reaction Ta((CH3)3CN)(N(CH3)2)(NH3)* → Ta((CH3)3CN)(HN(CH3)2)(NH2)* on N-terminated ε-TaN(10-11); harmonic transition-state theory on RPBE//rev-vdW-DF2; log10(kf/s⁻¹) at 200 °C -1.2; log10(kf/s⁻¹) at 300 °C 1.3; log10(kf/s⁻¹) at 400 °C 3.0; log10 kr (s⁻¹) for the reverse reaction at 300 °C -0.7
atomic S adsorbed on α-cristobalite SiO2(101) with 2.4 OSiMe3 and 2.4 OH per nm², coverage 0.61 per nm²; RPBE-D3//r2SCAN+rVV10 (remark: not checked against measurements; distant slab atoms move, so it may depend on the cell's size; one of several forms of this termination; at best metastable, as a reacted form is lower in r2SCAN+rVV10); ΔE_ads (negative means binding) -0.50 eV
(1 1 -2 11)/(1 1 -2 11) symmetric tilt interface with common [1-100] axis between two grains of hcp Ru; RPBE (remark: not checked against measurements); work of separation into two free surfaces 3.56 J/m²
a free-standing (011) film of 4 cation layers cut from polar orthorhombic (Pca21) HfO2, polar axis c, with 1 × (OH⁻ added on the positive face and H⁺ added on the negative face) per 37 Å² cell; r2SCAN+rVV10 (remark: not checked against measurements); eff. coordination no., cation layer 1 from the positive-polarization side 5.6; eff. coordination no., cation layer 2 from the positive-polarization side 6.5; eff. coordination no., cation layer 3 from the positive-polarization side 6.7; eff. coordination no., cation layer 4 from the positive-polarization side 5.2
monoclinic InGaZnO4 (P2/m), nearest-neighbor W_{In}–Va_{Ga} pair, Ga and Zn ordered in rows, charge +1, spin 1/2, on the In site with 6 O at a mean 2.19 Å, about C1 symmetry, nucleus: Zn with 4 O at 1.94 to 2.00 Å, 1.97 Å from the atom with the most spin; r2SCAN on HSE06 geometries (remark: not fully relaxed); quadrupole coupling constant of ⁶⁷Zn -10.2 MHz; atomic spin population (Voronoi partitioning) 0.019 electrons
C (Fd-3m), Ni on C's site, charge -1, 3 unpaired electrons, no free-carrier scattering, 1e20 defects/cm³; r2SCAN + T-matrix and Boltzmann transport (remark: this method missed its lab check on dopants that give free carriers; leaves out scattering by the defect's spin or reorientation); relative lowering of the 300 K lattice thermal conductivity 74 %; defect-induced thermal resistivity at room temperature 1.2 m K/kW
diamond cubic Si (Fd-3m), nearest-neighbor S_{Si}–Va_{Si} pair, charge +1, spin 1/2, about Cs symmetry, nucleus: S with 3 Si at 2.31 to 2.32 Å, part of the defect, 4.03 Å from the atom with the most spin; r2SCAN on HSE06 geometries; ³³S nuclear quadrupole coupling constant 22.6 MHz; atomic spin population (Voronoi partitioning) 0.008 electrons
F–H bond cleavage in adsorbed HF on Mo(321), leaving F* and H*; optB88-vdW//rev-vdW-DF2 (remark: not checked against measurements); reaction energy with each species adsorbed separately -2.20 eV
orthorhombic GeSe, C_{Se}, in the growth that favours it most, with chemical potentials relative to the elements of 0 eV for C and -0.45 eV for Se; r2SCAN+rVV10 with HSE06 band edges (remark: not checked against measurements); defect formation energy at the valence band maximum (q = 0) 3.63 eV; defect formation energy at the valence band maximum (q = -1) 3.90 eV; defect formation energy at the valence band maximum (q = -2) 4.10 eV; defect formation energy E^f for a mid-gap Fermi level 2.75 eV
W(110) (clean surface), tetrakis(dimethylamido)hafnium adsorbed on a full inhibitor layer of aniline (bound by aniline → C6H6N* + ½ H2; 2.0 per nm²), 1.48 nm² cell; r2SCAN+rVV10 (remark: not checked against measurements; its electronic state is in doubt); non-dissociative adsorption energy (negative if bound) -1.01 eV
a vacancy of S beside a vacancy of S across the layer in free-standing monolayer 1T-ZrS2; r2SCAN+rVV10 (remark: depends on the cell's size; the same atoms are lower as another defect; not checked against measurements); binding energy Eb (isolated defects minus complex) for neutral pair from neutral constituents -0.51 eV